DFT results

Crystal, Space group, Method, Result
Fe3NiP2, Pmc21, r²SCAN, Vzz at the Ni nucleus -1.61 ×10²¹ V/m²; asymmetry parameter of the electric field gradient at Ni 0.74; Ni quadrupolar coupling constant CQ (absolute value) 6.29 MHz; frequency of the uppermost Ni NQR line 3.42 MHz
C11H19Cl2NO3RuS2, P-1, HSE06, calculated energy band gap 2.19 eV